Calculated properties

Compound	System	Theory	Remark	Result
methylated amorphous SiO2 with 2.8 Si-CH3/nm² and 1.4 OH/nm² (model of SiOCH)	reaction O-H* + Ru(EtCp)(NC4H4) → O-Ru(NC4H4)* + EtCpH (Ru(EtCp)(NC4H4) = (ethylcyclopentadienyl)(pyrrolyl)ruthenium), in-plane cell area 1.45 nm², pressure of the gas 10 Pa	transition-state theory on rev-vdW-DF2//r2SCAN+rVV10	this method missed its lab check on sticking probabilities; a lower path may exist; one patch of a glass that a learned potential made; the product can fall back, so it assumes a further step that takes 1 s; the slab may have a lower form	log10 of the site-normalized net reaction rate in s⁻¹ at 150 °C, with competing channels neglected -21.0; log10 of the site-normalized net reaction rate in s⁻¹ at 250 °C, with competing channels neglected -16.6; log10 of the site-normalized net reaction rate in s⁻¹ at 350 °C, with competing channels neglected -13.4; log10 of the site-normalized net reaction rate in s⁻¹ at 450 °C, with competing channels neglected -11.4
pristine Cu(111)	reaction Ru(dmpd)2 → C14H21Ru* + H* (by C-H scission; Ru(dmpd)2 = bis(2,4-dimethylpentadienyl)ruthenium) at a full inhibitor layer of butanethiol (bound by BuSH → C4H9S* + ½ H2; 6.1 per nm²), in-plane cell area 1.48 nm², pressure of the gas 10 Pa	transition-state theory on r2SCAN+rVV10	not checked against measurements; a surface atom is drawn up, over an unknown barrier; from a constrained structure, not a true saddle; with estimated vibrations	log10 A (s⁻¹), reaction from the adsorbed state, 250 °C 14.4; lg(k/s⁻¹) for the reaction starting from the adsorbed state, 250 °C -34.8
pristine W(110)	reaction C2F3O* + H2O → C2HF3O + OH* at a full inhibitor layer of CF3COOH (bound by CF3COOH → C2OF3* + O* + ½ H2; 3.4 per nm²), in-plane cell area 1.48 nm², pressure of the gas 10 Pa	transition-state theory on r2SCAN+rVV10	this method missed its lab check on layers' densities and losses; the loss may only thin the layer	log10 of the site-normalized net reaction rate in s⁻¹ at 150 °C, with competing channels neglected -3.8; log10 of the site-normalized net reaction rate in s⁻¹ at 250 °C, with competing channels neglected -1.8; log10 of the site-normalized net reaction rate in s⁻¹ at 350 °C, with competing channels neglected -0.5; log10 of the site-normalized net reaction rate in s⁻¹ at 450 °C, with competing channels neglected 0.4
OH-terminated amorphous HfO2 (6.7 OH nm⁻²)	Ge2H6 adsorbed, in-plane cell area 1.19 nm², pressure of the gas 10 Pa	transition-state theory on ωB97M-V//r2SCAN+rVV10	not checked against measurements; one patch of a glass that a learned potential made	common logarithm of the fraction of sites occupied by the intact molecule at equilibrium at 250 °C, disregarding reactions -5.6
bare TiN(100)	reaction Mo(CO)6 → Mo(CO)5* + CO* at a full inhibitor layer of pyridine (bound by pyridine → C5H4N* + ½ H2; 4.5 per nm²), less one molecule per cell,, 1.78 nm² cell, gas at 10 Pa	transition-state theory on r2SCAN+rVV10	not checked against measurements; its electronic state is in doubt; with estimated vibrations	activation energy for reaction out of the adsorbed state from the Arrhenius equation at 250 °C 1.01 eV; log10 A (s⁻¹), reaction from the adsorbed state, 250 °C 10.6; lg(k/s⁻¹) for the reaction starting from the adsorbed state, 250 °C 0.9; log₁₀ of the forward reaction rate per surface site (s⁻¹) at 250 °C, back reaction ignored -7.5
pristine Ru(0001)	reaction [C2H5S]* + Ru(tmm)(CO)3 → [C2H5S]Ru(tmm)(CO)2* + CO (Ru(tmm)(CO)3 = tricarbonyl(trimethylenemethane)ruthenium) at a full inhibitor layer of diethyl sulfide (bound by Et2S → C2H5S* + C2H5*; 2.5 per nm²), surface cell area 1.57 nm²	optB88-vdW//r2SCAN+rVV10	not checked against measurements; an unconfirmed saddle	energy of the transition state with respect to the separated reactants 0.40 eV; ΔE‡ (from the adsorbed state) 1.23 eV